Computed values

At the PBEsol level, ScInO₃ (space group R3c) (+1% biaxial (101̄0) strain at constant perpendicular cell length) shows a computed min. direct gap of 2.733 eV.

At the CHGNet 0.3.0+D3(BJ) (machine-learned potential) level, W₄S₃Se₅ (space group Cm) (+1.5% (100) biaxial strain) shows an average volume per atom of 19.3 Å3/atom.

At the PBE level, D019 V₃Sn shows an electronic density of states near the Fermi level (within about 0.2 eV) of 1.306 states/eV per atom.

At the PBE+D3(BJ) level, Hf₃TiS₄Se₄ (space group P3m1) (remark: doubtful: the gap is so narrow that the bands may be crossed or inverted) shows a computed min. direct gap of 0.247 eV.

At the PBE+U level, glaserite-type Rb₃YV₂O₈ shows an average volume per atom of 18.4 Å3/atom.

At the optB86b-vdW level, LiAu₆Cd (space group P4/mmm) shows a computed E_g of 0.00 eV.

At the optB88-vdW level, Ti₂NbMoC₄ (space group R3m) shows a ΔH_f of -0.68 eV/atom.

According to PBE, α-silicon nitride (-3% (0001) biaxial strain) (remark: doubtful) has an effective mass of electrons of 0.79 m0. Measurements on Si3N4 (amorphous) find an electron mass of 0.5 m_e (film, approximate value).